Within r²SCAN, ErNi9In2 (space group P4/mbm) is found to have a bulk modulus of 159 GPa.
Within r²SCAN, ZrTiPd (space group I4mm) is found to have a bulk modulus of 137 GPa.
Within r²SCAN+rVV10, C8H16Cu4I4S4 (space group P4/n) is found to have a bulk modulus of 15 GPa.
C5H10CuO6 (space group P2_1) was studied in r²SCAN+rVV10, where its bulk modulus equals 26 GPa.
Ba4ZnNb3O12 (space group Im-3m) was studied in r²SCAN, where its bulk modulus equals 163 GPa.
Within r²SCAN, MnAl5 (space group P6_322) is found to have a bulk modulus of 82 GPa.
Pd2InO4 (space group I4_1/a) was studied in r²SCAN, where its bulk modulus equals 165 GPa.
Within r²SCAN, LiAlSi (space group F-43m) is found to have a bulk modulus of 67 GPa.
Within r²SCAN, ZnSO4 (space group F-43m) is found to have a bulk modulus of 79 GPa.
Within r²SCAN+rVV10, Ba4CuInS6 (space group P21/c) is found to have a bulk modulus of 39 GPa.
Within r²SCAN+rVV10, Cr2PSe6 (space group P-31m) is found to have a bulk modulus of 44 GPa.
Within r²SCAN, Zr3AsP2 (space group P6_3/mmc) is found to have a bulk modulus of 137 GPa.